When the etch step (*O)3SiF + H2O(g) → (*O)2SiF(OH) + *OH (H2O breaking the Si-O back bond) on α-quartz SiO2 (10-10) slab, vicinal silanol coverage 7.6 nm⁻² (1.31 nm² cell) is calculated with RPBE//r2SCAN+rVV10 (remark: r2SCAN+rVV10 missed its lab check on barriers), the E(TS) − E(adsorbed reactants) is 1.78 eV, the ΔETS vs. isolated reactants is 1.42 eV and the reverse barrier height is 1.37 eV. When the reaction Si-Si + NH3 → Si-NH2 + H-Si of one molecule with one Si-Si bond in SiOₓ (amorphous, x = 1.75, cell formula Si40O70) (at one 2.32 Å bond picked as typical, with the attacked Si bonded to 3 O and 1 Si, and the leaving Si to 2 O and 2 Si at angles of 106°, 106° and 117° to the bond) is calculated with PBE0-D3(BJ) on r2SCAN+rVV10 geometries (remark: barely checked against measurements; the glass is a bond-switching model; other bonds change too; probably about 0.2 eV too low, to judge by coupled cluster on molecules; includes the molecule's move from another atom, where it may react more easily; the search may have missed a lower form), the activation energy relative to the molecule's lowest-energy state next to the bond is 3.04 eV. When the reaction SiH2Cl2(g) + H* → SiH2Cl* + HCl(g) (exchange with a surface group; the molecule's Cl atom bonds to the surface group's H atom, and the rest of the molecule stays on the surface) at a surface N adatom on 2×2-reconstructed GaN(0001) surface with N adatoms and H coverage (1.05 nm² cell) is calculated with ωB97M-V//r2SCAN+rVV10 (remark: not checked against measurements; a higher saddle may lie on the way; the saddle covers only a later part of the step; the saddle may be that of another motion), the forward barrier from the beginning of the reaction path is 2.56 eV, the energy of the transition state above the separated reactants is -0.68 eV and the overall activation energy, largest rise from any state to a later one, with desorption included is 2.97 eV. When the reaction Si-H* + Si(OEt)4 → Si-OEt* + SiH(OEt)3 (ligand's swap with surface hydrogen) on Si(100)-(2×1), with one H on each dimer atom (1.18 nm² cell) is calculated with rev-vdW-DF2//r2SCAN+rVV10 (remark: not checked against measurements; a lower path may exist), the E(TS) − E(adsorbed reactants) is 1.28 eV, the ΔETS (vs. separated reactants) is 0.68 eV, the reverse energy barrier from the product state before desorption is 0.84 eV and the overall activation energy (maximum energy increase from any state to any later state, including desorption) is 1.28 eV.